intermetallic ScRuIn (110) [I4mm] (4.7 Å film) was studied in vdW-DF3-opt1 (remark: doubtful: it includes the strain energy of another functional's geometry), where its surface energy σ equals 1.53 J/m^2.

Within r2SCAN+SOC, intermetallic PdAuIn (11-20) [R-3m] (8.8 Å film) (remark: doubtful: it includes the strain energy of another functional's geometry) is found to have a surface energy σ of 0.83 J/m^2.